Calculations on Sr3TaVO8 (space group R3m, #160) with SevenNet-0 (machine-learned potential) (remark: without LO-TO splitting) yield a highest-frequency Γ mode without LO–TO splitting of 886 cm⁻¹.
With PBEsol, we obtain for Rb2LaBiTe3S (space group Pm, #6) an enthalpy of formation of -1.09 eV per atom.
With HSE06, we obtain for PbLaAuSeTe2 (space group Cmcm, #63) (on the lattice of PbLaAgSeTe2) a lowest zone-centre optic mode frequency (negative when imaginary) of -40.06 cm⁻¹.
Calculations on HfAu2Cu (space group P4/mmm, #123) (on the lattice of TaAu2Cu) with PET-OMat-S (machine-learned potential) yield a lowest zone-centre optic mode frequency (negative when imaginary) of 76.81 cm⁻¹.
Calculations on RbKNaRhH6 (space group P3m1, #156) with PBEsol yield a static dielectric constant ε0 of 6.2.
With DD-PBE0, we obtain for RbNaLi2Se2 (space group P4mm, #99) a calculated energy band gap of 3.46 eV.
With revTPSS, we obtain for Mg2Ge (space group Pnma, #62) (remark: doubtful: it includes the strain energy of another functional's geometry) a relative energy vs. the Fm-3m polymorph of 27.48 meV per atom.
With optB88-vdW, we obtain for Ba4N2HI (space group R-3m, #166) a V/N of 28.5 Å³/atom.
Calculations on Mg6S5Te (space group Cm) with r2SCAN yield a V/N of 24.3 Å³/atom.
Calculations on hcp Ag (space group P63/mmc) with HSE06 yield a lowest zone-centre optic mode frequency (negative when imaginary) of 69.84 cm⁻¹.
Calculations on Ge2STe (space group I-42d, #122) with r2SCAN (remark: without LO-TO splitting) yield a highest-frequency Γ mode without LO–TO splitting of 175 cm⁻¹.
Calculations on TiTaCSe2 (space group P3m1, #156) with r²SCAN+D3(BJ) yield a V/N of 16.7 Å³/atom.
Calculations on CaAg2S2 (space group P-3m1) with PBEsol yield a reciprocal of the direction-averaged inverse hole effective mass of 0.357 m0, an isotropic shear modulus μ (Hill approximation) of 30.30 GPa, an E_VRH of 79.57 GPa, a C11 of 114.0 GPa and a C12 of 54.94 GPa.
Calculations on HfZrTi2Si4 (space group Pm, #6) with r²SCAN+SOC yield a V/N of 16.0 Å³/atom.
With PET-MAD-S 1.6 (machine-learned potential), we obtain for TlInS (space group Cmcm, #63) (on the lattice of KInS) (remark: without LO-TO splitting) a highest-frequency Γ mode without LO–TO splitting of 198 cm⁻¹.
With HSE06, we obtain for LaCd5 (space group P6/mmm, #191) a density of states within about 0.2 eV of the Fermi energy of 0.376 states/eV per atom.